When BaPbTa15O32 (space group No. 146) is calculated with vdW-DF3-opt2, the V/N is 12.7 A^3/atom.

We ran r2SCAN+rVV10 on HfMoZrSnSe8 (space group No. 2) and found that its average bond length from Zr to its 6 closest atoms is 2.690 Å.

When a KNaLaNbO5(1 0 0) slab (space group No. 129) (8.6 Å thick film) is calculated with DFT-PBEsol, the electron affinity is 1.29 eV.

When a freestanding sheet of ZrSnSe4 (space group No. 13) (2 layers thick) is calculated with rev-vdW-DF2, the electron affinity is 5.78 eV.

We ran SCAN+rVV10 on Ni2ZnAl2 (space group P-3m1) and found that its density of electronic states g(E) within roughly 0.4 eV on either side of the Fermi level is 0.414 states/eV per atom.

When a Pb3S2Se(1 0 0) slab (space group No. 11) (14.6 Å thick film) is calculated with MGGAC, the E_vac − E_VBM is 5.02 eV.

When the (010) surface of MnFe3Co (space group Imm2) (3.5 Å film) is calculated with DFT-PBEsol, the average nearest-neighbor distance is 2.381 Å, the slab thickness between the outermost nuclei is 2.226 Å and the minimum interatomic distance is 2.369 Å.

We ran DFT-HSE06 on ordered Ga0.5Al0.5BAs2 (space group No. 38) and found that its calculated widest band gap in the vicinity of the Fermi level is 1.351 eV and its calculated energy separation between the highest filled and lowest empty states is 1.351 eV.

When Zn on the Al site in low-cristobalite aluminium phosphate (substitution level 1/4) is calculated with DFT (LDA) (remark: doubtful: it includes the strain energy of another functional's geometry), the substitutional energy is 6.59 eV.

We ran DFT-r2SCAN on a neutral Ba interstitial in Ba2PdAu6Si (space group R-3m) (30-atom cell, from the pure elements) and found that its E_f is 0.28 eV.

We ran r2SCANh on Hg3SeTe2 (space group Imm2) (remark: doubtful) and found that its calculated energy separation between the highest filled and lowest empty states is 0.177 eV.

We ran DD-PBE0 on PbCd3Se2Te2 (space group No. 8) and found that its calculated widest band gap in the vicinity of the Fermi level is 1.515 eV and its calculated energy separation between the highest filled and lowest empty states is 1.515 eV.